Computed values

## Si₃Ti₄W (No. 140)
r2SCAN results
shear modulus: 112.1 GPa
Young's modulus E: 276 GPa

## AsCu₃S₄ (No. 121)
r2SCAN results
theoretical density: 4.51 g/cm3
E_hull (compound itself excluded from the hull): 22 meV per atom
cohesion energy: 3.58 eV atom⁻¹
experimental value: density 4.478 g/cm³ (luzonite, 299 K, X-ray diffraction)